Computed values

At the HSE06 + spin-orbit coupling level, p-type conduction in brannerite-type V$_2$ZnO$_6$ shows a maximum PF/τ at 300 K of 13 ×10¹⁰ W/(m K² s), a maximum PF/τ at 600 K of 31 ×10¹⁰ W/(m K² s) and a maximum PF/τ at 900 K of 44 ×10¹⁰ W/(m K² s). According to r²SCAN, LiTaTeO6 [R3] (remark: without LO-TO splitting) has a top zone-centre optical mode of 914 cm⁻¹. At the HSE06 + spin-orbit coupling level, negative charge carriers (e⁻) in ScSbSe$_3$ [#11] shows a maximum PF/τ at 300 K of 6.2 ×10¹⁰ W/(m K² s), a maximum PF/τ at 600 K of 13 ×10¹⁰ W/(m K² s) and a maximum PF/τ at 900 K of 20 ×10¹⁰ W/(m K² s). At the r²SCAN level, Bi$_2$SmO$_4$Br [#123] (300 K) shows a phonon frequency at 50% of cumulative κ$_{lat}$ (grain size 100 nm) of 68 cm⁻¹ and a phonon frequency at 90% of cumulative κ$_{lat}$ (grain size 100 nm) of 313 cm⁻¹. According to r²SCAN, layered RhLiO$_2$ [#166] has an ε$_s$ of 21. According to HSE, p-type conduction in TmRh3C (thulium rhodium carbide) [Pm-3m, #221] has a Seebeck coefficient (1e+18 cm⁻³ doping, 600 K) of -5 uV/K, a Seebeck coefficient (1e+19 cm⁻³ doping, 600 K) of -5 uV/K, a Seebeck coefficient (1e+20 cm⁻³ doping, 600 K) of -1 uV/K and a Seebeck coefficient (1e+21 cm⁻³ doping, 600 K) of 62 uV/K. According to r²SCAN, GaZn$_2$AgO$_4$ [#121] has a powder d$_{eff}$ of 58.7 pm/V, a largest nonlinear optical coefficient d with fundamental and second harmonic polarised in the same direction of 80.2 pm/V and a Miller's ratio of 0.967 pm/V. According to HSE06 + spin-orbit coupling, holes in Ba2AuN [R-3m] has a Seebeck coefficient (1e+18 cm⁻³ doping, 300 K) of 598 uV/K, a Seebeck coefficient (1e+19 cm⁻³ doping, 300 K) of 403 uV/K, a Seebeck coefficient (1e+20 cm⁻³ doping, 300 K) of 225 uV/K and a Seebeck coefficient (1e+21 cm⁻³ doping, 300 K) of 94 uV/K.